Calculations on RbGd2CuS4 (Cmcm) with r2SCAN yield a Pugh ratio (K/G) of 1.71, a speed of sound (longitudinal) of 4.41 km s⁻¹, a sound velocity vT (shear mode) of 2.53 km s⁻¹, a Debye-averaged speed of sound of 2.81 km s⁻¹, a θ_Debye of 290 K and a minimum lattice thermal conductivity of 0.63 W m⁻¹ K⁻¹.

Calculations on cubic FeC4PH12Br4 (F-43m, no. 216) with r²SCAN+rVV10 yield a Pugh ratio (K/G) of 1.73, a speed of sound (longitudinal) of 2.56 km s⁻¹, a sound velocity vT (shear mode) of 1.46 km s⁻¹, a Debye-averaged speed of sound of 1.63 km s⁻¹, a θ_Debye of 197 K and a minimum lattice thermal conductivity of 0.50 W m⁻¹ K⁻¹.

Calculations on tetragonal LaRu2Ga2C (lanthanum ruthenium gallium carbide) (P4/mmm, no. 123) with r2SCAN (remark: metallic, and in good metals electrons carry most of the heat) yield a Pugh ratio (K/G) of 1.63, a speed of sound (longitudinal) of 5.83 km s⁻¹, a sound velocity vT (shear mode) of 3.39 km s⁻¹, a Debye-averaged speed of sound of 3.76 km s⁻¹, a θ_Debye of 443 K and a minimum lattice thermal conductivity of 1.1 W m⁻¹ K⁻¹.

With r2SCAN, we obtain for orthorhombic Sc5Sn2Si2 (scandium tin silicide) (Cmce, no. 64) (remark: metallic, and in good metals electrons carry most of the heat) a Pugh ratio (K/G) of 1.94, a speed of sound (longitudinal) of 5.46 km s⁻¹, a sound velocity vT (shear mode) of 3.02 km s⁻¹, a Debye-averaged speed of sound of 3.36 km s⁻¹, a θ_Debye of 360 K and a minimum lattice thermal conductivity of 0.83 W m⁻¹ K⁻¹.

With r²SCAN+rVV10, we obtain for AgBi2Cl8 (P-1) a Pugh ratio (K/G) of 2.90, a speed of sound (longitudinal) of 2.01 km s⁻¹, a sound velocity vT (shear mode) of 0.98 km s⁻¹, a Debye-averaged speed of sound of 1.10 km s⁻¹, a θ_Debye of 105 K and a minimum lattice thermal conductivity of 0.23 W m⁻¹ K⁻¹.

With r2SCAN, we obtain for Ca2Ni2GeSi (P4mm) (remark: metallic, and in good metals electrons carry most of the heat) a Pugh ratio (K/G) of 1.66, a speed of sound (longitudinal) of 5.24 km s⁻¹, a sound velocity vT (shear mode) of 3.03 km s⁻¹, a Debye-averaged speed of sound of 3.36 km s⁻¹, a θ_Debye of 377 K and a minimum lattice thermal conductivity of 0.89 W m⁻¹ K⁻¹.

Calculations on monoclinic Bi3Sb2Te2 (C2/m, no. 12) with r²SCAN+rVV10 (remark: metallic, and in good metals electrons carry most of the heat) yield a Pugh ratio (K/G) of 3.05, a speed of sound (longitudinal) of 2.70 km s⁻¹, a sound velocity vT (shear mode) of 1.29 km s⁻¹, a Debye-averaged speed of sound of 1.45 km s⁻¹, a θ_Debye of 132 K and a minimum lattice thermal conductivity of 0.28 W m⁻¹ K⁻¹.

Calculations on Y3CoGa3 (C2/m) with r2SCAN (remark: metallic, and in good metals electrons carry most of the heat) yield a Pugh ratio (K/G) of 1.60, a speed of sound (longitudinal) of 4.81 km s⁻¹, a sound velocity vT (shear mode) of 2.81 km s⁻¹, a Debye-averaged speed of sound of 3.12 km s⁻¹, a θ_Debye of 333 K and a minimum lattice thermal conductivity of 0.75 W m⁻¹ K⁻¹.

Calculations on omeiite (OsAs2) (Pnnm, no. 58) with r2SCAN yield a Pugh ratio (K/G) of 1.35, a speed of sound (longitudinal) of 5.71 km s⁻¹, a sound velocity vT (shear mode) of 3.48 km s⁻¹, a Debye-averaged speed of sound of 3.85 km s⁻¹, a θ_Debye of 445 K and a minimum lattice thermal conductivity of 1.1 W m⁻¹ K⁻¹.

With r2SCAN, we obtain for triclinic LiInNb3Cl9 (lithium indium niobium chloride) (P-1, no. 2) a Pugh ratio (K/G) of 1.91, a speed of sound (longitudinal) of 3.18 km s⁻¹, a sound velocity vT (shear mode) of 1.77 km s⁻¹, a Debye-averaged speed of sound of 1.97 km s⁻¹, a θ_Debye of 205 K and a minimum lattice thermal conductivity of 0.46 W m⁻¹ K⁻¹.

Calculations on orthorhombic Sc3Fe intermetallic (Cmcm, no. 63) with r2SCAN (remark: metallic, and in good metals electrons carry most of the heat) yield a Pugh ratio (K/G) of 1.72, a speed of sound (longitudinal) of 5.33 km s⁻¹, a sound velocity vT (shear mode) of 3.05 km s⁻¹, a Debye-averaged speed of sound of 3.39 km s⁻¹, a θ_Debye of 367 K and a minimum lattice thermal conductivity of 0.84 W m⁻¹ K⁻¹. Measurements on Fe0.25Sc0.75 (alloy, amorphous) find a Debye temperature of 276 K (film, 298 K, Fe-projected, from Lamb-Mössbauer f-factor at room temperature, NRIXS).

With r2SCAN, we obtain for tetragonal CaRu2SiAs (I4mm, no. 107) (remark: metallic, and in good metals electrons carry most of the heat) a Pugh ratio (K/G) of 1.69, a speed of sound (longitudinal) of 5.69 km s⁻¹, a sound velocity vT (shear mode) of 3.27 km s⁻¹, a Debye-averaged speed of sound of 3.63 km s⁻¹, a θ_Debye of 418 K and a minimum lattice thermal conductivity of 1.0 W m⁻¹ K⁻¹.